First-principles data

diamond (carbon), Vac_C-Sn_C pair, charge -1, spin 1/2, about C2h symmetry, nucleus: C with 4 C at 1.54 to 1.55 Å, 2.41 Å from the atom with the most spin, mean of 4 alike by HSE06 hybrid DFT -> isotropic ¹³C hyperfine coupling constant 10.5 MHz, b(¹³C) (where A∥ = a + 2b) 1.78 MHz, atomic spin population (Voronoi partitioning) 0.013 electrons, PAW-sphere s spin population of the atom 0.002 electrons, p-orbital spin population in the atom's PAW sphere 0.009 electrons
zinc blende carborundum, B_C-B_C pair, 3C polytype, charge +1, spin 1/2, about Cs symmetry, nucleus: C with 4 Si at 1.84 to 1.91 Å, 3.14 Å from the atom with the most spin by HSE06 hybrid DFT (remark: probably depends on the cell's size) -> isotropic ¹³C hyperfine coupling constant 4.24 MHz, b(¹³C) (where A∥ = a + 2b) 4.53 MHz, atomic spin population (Voronoi partitioning) 0.036 electrons, PAW-sphere s spin population of the atom 0.001 electrons, p-orbital spin population in the atom's PAW sphere 0.023 electrons